Calculated properties

According to GAM, InAlAsSb in #156 has a mean atomic volume of 31 A^3/atom.